Crystal; Case; Theory; Remark; Reactant adsorption energy (negative if bound) [eV]; Reaction energy after byproduct desorption, relative to the separated reactants [eV]; E(separated products) − E(separated reactants) at the best site found [eV]; pre-desorption reaction energy E_rxn (vs. separated reactants) [eV]; Gaseous product desorption energy [eV]
α-cristobalite SiO₂(101) slab with 4.9 single Si–OH groups per square nanometer of surface; "reaction O-GaEt2* + H2O2 → O-GaEt(OEt)* + H2O (oxidant's insertion; following O-H* + GaEt3 → O-GaEt2* + C2H6; the grafted Ga is bonded to one O and one OH of the surface), 1.63 nm² cell"; HSE06-D3(BJ)//r2SCAN+rVV10; not checked against measurements; -0.69; -3.61; -3.87; -3.79; 0.19